Simulation summary

Task: estimate the HSE06 result for Mg2Zr2Zn (space group I4/mmm).
Answer: elastic modulus C33 87.83 GPa, elastic modulus C44 43.74 GPa, ν (Hill average) 0.324, longitudinal acoustic velocity (polycrystalline average) 4.723 km/s, transverse sound velocity v_t of the polycrystalline aggregate 2.412 km/s and elastic-constant Debye temperature T_D 293.1 K

Q: What does r2SCAN give for IrPd3As8 (space group R-3)?
A: The D(E) averaged from about 0.4 eV below to about 0.4 eV above E_F is 0.308 states/eV per atom.

Q: What does HSE06 give for InGaAsSb (space group Cm)?
A: The theoretical gap between the highest occupied and lowest unoccupied levels is 0.174 eV.

Q: What does HSE06 give for a (010) thin film of BiSb3Te6 (thickness ≈ 8 Å, indices referred to the ordered cell, Se substituted for the outermost Te) (remark: doubtful)?
A: The theoretical minimum vertical band gap is 1.145 eV.

Task: estimate the HSE06 result for Cd3O2Cl2 (001) (space group P21/c) (8.9 Å thin film).
Answer: ionization potential 7.32 eV

Task: estimate the r2SCAN result for a Sn atom occupying an In lattice site (Sn_In) (site 2 of 5) in In5AlAs4Sb2 (space group P3m1) (on 1 of 15 sublattice sites).
Answer: length of lattice vector a 4.385 Å, c 21.53 Å, average distance from the impurity site to the 4 nearest atoms 2.691 Å and relative change in volume per atom 0.585 %

Q: What does HSE06 give for CuIn3 (110) (space group P21/m) (3.5 Å thin film)?
A: The D(E) averaged from about 0.2 eV below to about 0.2 eV above E_F is 0.356 states/eV per atom.

Task: estimate the LAK result for NbSnPb (space group Cc) (remark: doubtful: it includes the strain energy of another functional's geometry).
Answer: E_form 0.12 eV/atom